First-principles data

* NiCuAl intermetallic in Cmcm, #63, (001)-oriented surface, 3.8-Å-thick slab: HSE12s electron work function 4.63 eV
* vanadium manganese germanide V5Mn6Ge in Cmmm, #65, (010)-oriented surface, 12.0-Å-thick slab: r2SCAN (remark: doubtful) net magnetization 0.53 Bohr magnetons per atom
* ordered In0.375Al0.625P0.75Sb0.25 in Cm, #8, neutral vacancy on the In sublattice (V_In) (site 1 of 3), 48-atom supercell, elemental reference states: r2SCAN defect formation enthalpy ΔHf 3.48 eV
* WC-type ZrSe, neutral Se-on-Zr antisite defect (Se_Zr), 54-atom cell, Se-rich growth conditions: MACE-MPA-0 (machine-learned potential) (remark: doubtful) defect formation enthalpy ΔHf 0.10 eV